Relaxed structures from a DFT study of Si on Hf's site next to interstitial O in HfO2 (Pca21)

They can include metastable forms, forms that only their symmetry keeps from distorting, and reference structures, such as a clean host or a free molecule. Many lattices were held, and may come from another functional. Learned potentials proposed many of the starting structures, and made any amorphous part.

A supercell with the defect (31 Hf, 65 O and 1 Si atoms), relaxed in r2SCAN:
97
Lattice="10.4922 0 0 0 5.0301 10.1176 5.2461 -10.0602 0" pbc="T T T"
Hf 10.67 -8.855 0.01
Hf 8.039 -6.205 0.049
Hf 10.67 -3.864 0.017
Hf 13.37 -6.211 0.113
Hf 5.46 -3.859 0.066
O 6.99 -4.809 1.048
O 1.402 -0.231 1.244
O 9.251 0.201 1.231
O 12.001 -5.17 1.29
O 9.426 -4.891 1.306
O 6.659 -0.148 1.266
O 4.037 0.204 1.277
O 4.211 -4.891 1.45
O 11.236 -7.856 1.816
O 8.56 -7.235 1.825
O 5.92 -6.789 1.837
O 11.189 -2.844 1.83
O 5.97 -2.745 1.799
O 3.328 -2.161 1.798
O 8.583 -2.155 1.789
O 5.842 -8.216 1.893
O 13.881 -7.082 2.019
Hf 5.087 -1.142 2.529
Hf 10.315 -1.148 2.507
Hf 2.501 1.117 2.541
Hf 7.726 1.198 2.531
Hf 10.322 -6.217 2.574
Hf 7.697 -3.798 2.586
Hf 12.917 -3.795 2.556
Si 4.724 -6.026 2.825
O 6.113 -5.081 3.563
O 11.619 -5.201 3.837
O 3.7 -4.93 3.798
O 8.968 -4.899 3.837
O 1.224 -0.217 3.804
O 6.487 -0.192 3.79
O 3.845 0.186 3.835
O 9.105 0.208 3.787
O 7.167 -7.904 4.325
O 15.071 -7.106 4.256
O 4.497 -2.182 4.317
O 9.752 -2.193 4.303
O 9.79 -7.233 4.37
O 7.128 -2.86 4.419
O 12.393 -2.872 4.385
O 7.169 2.142 4.357
Hf 10.661 1.211 5.018
Hf 8.048 -6.281 5.118
Hf 13.199 -6.229 5.115
Hf 5.365 -3.844 5.059
Hf 10.617 -3.848 5.099
Hf 2.774 -1.172 5.087
Hf 8.047 -1.162 5.066
Hf 5.421 1.141 5.081
O 6.641 -5.217 6.238
O 14.49 -4.841 6.318
O 6.639 -0.215 6.323
O 11.883 -0.178 6.328
O 9.277 0.198 6.31
O 11.885 -5.212 6.362
O 9.277 -4.859 6.357
O 4.022 0.191 6.374
O 0.727 2.177 6.837
O 5.959 2.179 6.833
O 8.596 2.822 6.83
O 5.929 -2.886 6.922
O 11.186 -2.849 6.896
O 3.314 -2.162 6.879
O 8.575 -2.168 6.87
O 3.332 2.849 6.907
Hf 10.339 -6.215 7.634
Hf 15.554 -6.224 7.559
Hf 7.699 -3.859 7.575
Hf 12.938 -3.835 7.612
Hf 5.073 -1.189 7.628
Hf 10.317 -1.143 7.607
Hf 2.449 1.139 7.63
Hf 7.682 1.149 7.598
O 6.479 -5.256 8.792
O 14.328 -4.865 8.829
O 6.447 -0.206 8.837
O 11.7 -5.169 8.866
O 9.085 -4.822 8.864
O 11.712 -0.191 8.869
O 9.076 0.205 8.869
O 3.84 0.191 8.954
O 7.123 2.25 9.283
O 7.159 -2.888 9.436
O 4.538 -2.216 9.405
O 9.801 -2.15 9.403
O 1.923 2.17 9.404
O 4.553 2.875 9.418
O 9.791 2.86 9.389
O 12.456 -2.842 9.467
Hf 5.412 -3.926 10.035
Hf 2.81 3.851 10.099
Hf 8.018 3.858 10.114

A supercell with the defect (31 Hf, 65 O and 1 Si atoms), relaxed in HSE06:
97
Lattice="10.4922 0 0 0 5.0301 10.1176 5.2461 -10.0602 0" pbc="T T T"
Hf 10.671 -8.849 0.019
Hf 10.671 -3.862 0.021
Hf 8.019 -1.176 0.007
Hf 8.046 -6.204 0.052
Hf 13.373 -6.216 0.125
Hf 5.463 -3.858 0.073
O 7.004 -4.796 1.039
O 1.413 -0.219 1.245
O 9.265 0.191 1.236
O 12.017 -5.154 1.284
O 9.443 -4.914 1.296
O 6.672 -0.136 1.271
O 4.048 0.195 1.283
O 4.218 -4.898 1.452
O 11.241 -7.844 1.807
O 8.563 -7.249 1.811
O 11.194 -2.834 1.817
O 5.976 -2.731 1.784
O 3.333 -2.17 1.79
O 8.589 -2.167 1.782
O 5.858 -8.192 1.882
O 5.914 -6.791 1.857
O 13.881 -7.089 2.008
Hf 10.314 -1.152 2.514
Hf 5.085 -1.147 2.537
Hf 2.502 1.117 2.548
Hf 7.725 1.202 2.54
Hf 10.315 -6.223 2.583
Hf 7.682 -3.795 2.593
Hf 12.912 -3.79 2.56
Si 4.715 -6.022 2.827
O 6.076 -5.052 3.551
O 11.595 -5.188 3.839
O 3.67 -4.947 3.794
O 8.94 -4.918 3.833
O 1.213 -0.207 3.806
O 6.475 -0.183 3.793
O 3.835 0.175 3.84
O 9.094 0.201 3.79
O 7.163 -7.898 4.321
O 15.062 -7.11 4.252
O 4.485 -2.195 4.306
O 9.742 -2.204 4.293
O 7.159 2.153 4.346
O 9.782 -7.247 4.361
O 12.381 -2.859 4.375
O 7.115 -2.845 4.405
Hf 10.664 1.219 5.022
Hf 8.059 -6.295 5.137
Hf 13.197 -6.235 5.125
Hf 5.366 -3.84 5.066
Hf 10.618 -3.84 5.109
Hf 2.773 -1.176 5.095
Hf 8.048 -1.164 5.072
Hf 5.422 1.141 5.09
O 6.658 -5.204 6.234
O 14.503 -4.852 6.32
O 6.653 -0.202 6.325
O 11.896 -0.169 6.329
O 9.289 0.188 6.31
O 11.9 -5.2 6.366
O 9.293 -4.872 6.361
O 4.035 0.179 6.38
O 0.74 2.189 6.824
O 5.972 2.192 6.821
O 8.607 2.812 6.821
O 5.941 -2.875 6.913
O 11.197 -2.838 6.886
O 3.325 -2.174 6.868
O 8.585 -2.181 6.854
O 3.349 2.836 6.906
Hf 10.345 -6.219 7.646
Hf 15.554 -6.229 7.565
Hf 7.701 -3.856 7.581
Hf 12.94 -3.831 7.622
Hf 5.075 -1.193 7.637
Hf 10.318 -1.145 7.609
Hf 2.45 1.138 7.638
Hf 7.683 1.155 7.606
O 6.469 -5.245 8.791
O 14.32 -4.872 8.835
O 6.436 -0.191 8.835
O 11.692 -5.157 8.872
O 9.074 -4.834 8.868
O 11.695 -0.175 8.864
O 9.066 0.194 8.866
O 3.829 0.179 8.959
O 7.116 2.263 9.273
O 7.152 -2.877 9.424
O 4.534 -2.225 9.399
O 9.794 -2.162 9.387
O 1.916 2.181 9.392
O 4.547 2.865 9.412
O 9.783 2.85 9.377
O 12.449 -2.831 9.458
Hf 5.414 -3.926 10.04
Hf 2.811 3.845 10.107

A supercell with the defect (31 Hf, 65 O and 1 Si atoms), relaxed in PBEsol:
97
Lattice="10.4922 0 0 0 5.0301 10.1176 5.2461 -10.0602 0" pbc="T T T"
Hf 10.671 -8.856 0.007
Hf 8.039 -6.204 0.047
Hf 10.669 -3.865 0.015
Hf 13.366 -6.208 0.108
Hf 5.461 -3.859 0.062
O 6.983 -4.813 1.053
O 1.4 -0.229 1.249
O 9.25 0.204 1.234
O 11.99 -5.176 1.296
O 9.417 -4.881 1.314
O 6.658 -0.15 1.269
O 4.037 0.205 1.279
O 4.2 -4.884 1.45
O 11.236 -7.859 1.814
O 8.563 -7.234 1.823
O 5.931 -6.791 1.832
O 11.189 -2.844 1.827
O 5.971 -2.748 1.799
O 3.328 -2.157 1.798
O 8.583 -2.149 1.786
O 5.847 -8.215 1.883
O 13.879 -7.081 2.016
Hf 5.087 -1.142 2.526
Hf 10.314 -1.144 2.504
Hf 2.503 1.115 2.539
Hf 7.725 1.196 2.529
Hf 10.324 -6.215 2.57
Hf 7.703 -3.797 2.585
Hf 12.915 -3.795 2.552
Si 4.724 -6.026 2.822
O 6.124 -5.082 3.568
O 11.625 -5.205 3.842
O 3.704 -4.919 3.809
O 8.978 -4.895 3.844
O 1.226 -0.218 3.809
O 6.49 -0.195 3.793
O 3.847 0.188 3.839
O 9.106 0.209 3.791
O 7.166 -7.905 4.321
O 15.068 -7.109 4.262
O 4.499 -2.178 4.316
O 9.752 -2.192 4.299
O 9.79 -7.23 4.368
O 7.129 -2.863 4.42
O 12.392 -2.873 4.382
O 7.169 2.139 4.356
Hf 10.663 1.209 5.018
Hf 8.047 -6.279 5.114
Hf 13.199 -6.23 5.115
Hf 5.364 -3.843 5.057
Hf 10.617 -3.849 5.095
Hf 2.775 -1.172 5.085
Hf 8.049 -1.162 5.064
Hf 5.422 1.14 5.078
O 6.639 -5.218 6.245
O 14.487 -4.84 6.324
O 6.636 -0.218 6.327
O 11.88 -0.181 6.332
O 9.274 0.2 6.315
O 11.883 -5.213 6.366
O 9.275 -4.858 6.361
O 4.02 0.193 6.377
O 0.728 2.173 6.836
O 5.959 2.177 6.832
O 8.595 2.823 6.831
O 5.928 -2.888 6.921
O 11.185 -2.851 6.894
O 3.314 -2.16 6.876
O 8.576 -2.166 6.869
O 3.332 2.851 6.904
Hf 10.337 -6.214 7.63
Hf 15.554 -6.223 7.556
Hf 7.698 -3.86 7.572
Hf 12.937 -3.836 7.609
Hf 5.071 -1.188 7.626
Hf 10.316 -1.143 7.605
Hf 2.448 1.139 7.627
Hf 7.679 1.146 7.596
O 6.483 -5.261 8.796
O 14.329 -4.864 8.832
O 6.449 -0.207 8.841
O 11.702 -5.171 8.869
O 9.087 -4.819 8.867
O 11.716 -0.195 8.875
O 9.078 0.207 8.874
O 3.842 0.193 8.955
O 7.123 2.247 9.283
O 7.159 -2.889 9.431
O 4.535 -2.213 9.403
O 9.802 -2.146 9.403
O 1.924 2.166 9.405
O 4.552 2.878 9.417
O 9.791 2.862 9.387
O 12.455 -2.845 9.464
Hf 5.413 -3.927 10.03
Hf 2.811 3.852 10.097
Hf 8.018 3.859 10.111

A supercell with the defect (31 Hf, 65 O and 1 Si atoms), relaxed in RPBE:
97
Lattice="10.4922 0 0 0 5.0301 10.1176 5.2461 -10.0602 0" pbc="T T T"
Hf 8.04 -6.203 0.038
Hf 10.672 -3.868 0.006
Hf 13.37 -6.206 0.1
Hf 5.46 -3.861 0.056
O 6.965 -4.836 1.062
O 1.389 -0.245 1.24
O 9.233 0.215 1.223
O 11.978 -5.193 1.289
O 9.404 -4.864 1.308
O 6.643 -0.168 1.258
O 4.024 0.218 1.264
O 4.199 -4.882 1.447
O 11.223 -7.878 1.833
O 8.554 -7.215 1.844
O 5.92 -6.804 1.826
O 11.179 -2.863 1.848
O 5.958 -2.768 1.823
O 3.319 -2.147 1.812
O 8.57 -2.136 1.802
O 5.806 -8.239 1.921
O 13.868 -7.065 2.042
Hf 12.923 -3.803 2.543
Hf 5.088 -1.138 2.518
Hf 10.315 -1.147 2.498
Hf 2.499 1.12 2.528
Hf 7.726 1.194 2.521
Hf 10.329 -6.211 2.558
Hf 7.709 -3.801 2.574
Si 4.732 -6.032 2.827
O 6.168 -5.125 3.59
O 11.652 -5.22 3.829
O 3.739 -4.9 3.805
O 9.005 -4.875 3.829
O 1.239 -0.234 3.799
O 6.502 -0.207 3.783
O 3.857 0.204 3.823
O 9.117 0.217 3.783
O 15.079 -7.098 4.277
O 4.52 -2.157 4.338
O 9.77 -2.175 4.322
O 1.93 2.14 4.336
O 9.799 -7.205 4.386
O 7.151 -2.887 4.442
O 12.414 -2.893 4.398
O 7.185 2.121 4.379
Hf 10.661 1.201 5.012
Hf 8.025 -6.256 5.081
Hf 13.203 -6.226 5.103
Hf 10.62 -3.855 5.083
Hf 5.369 -3.847 5.051
Hf 2.776 -1.169 5.076
Hf 8.046 -1.161 5.059
Hf 5.417 1.146 5.068
O 6.617 -5.235 6.246
O 9.25 -4.837 6.343
O 14.47 -4.823 6.315
O 6.617 -0.232 6.317
O 11.865 -0.192 6.321
O 9.259 0.213 6.306
O 11.864 -5.228 6.352
O 4.005 0.21 6.364
O 8.577 2.842 6.849
O 5.91 -2.905 6.94
O 11.167 -2.867 6.91
O 3.294 -2.14 6.896
O 8.555 -2.142 6.899
O 0.705 2.154 6.858
O 5.937 2.158 6.853
O 3.304 2.875 6.907
Hf 10.324 -6.211 7.612
Hf 15.553 -6.219 7.551
Hf 7.696 -3.859 7.567
Hf 12.935 -3.838 7.599
Hf 5.068 -1.183 7.616
Hf 10.318 -1.141 7.6
Hf 2.449 1.144 7.616
Hf 7.678 1.144 7.586
O 6.494 -5.271 8.793
O 14.341 -4.852 8.821
O 6.466 -0.227 8.836
O 11.712 -5.187 8.855
O 9.1 -4.805 8.854
O 11.737 -0.214 8.869
O 3.858 0.208 8.946
O 9.093 0.223 8.866
O 7.136 2.229 9.299
O 4.548 -2.201 9.414
O 9.819 -2.129 9.424
O 1.939 2.151 9.423
O 4.565 2.89 9.427
O 9.806 2.878 9.408
O 7.177 -2.908 9.46
O 12.472 -2.862 9.485
Hf 5.411 -3.925 10.03
Hf 10.673 -3.831 10.114
Hf 2.811 3.856 10.089
Hf 8.018 3.86 10.1
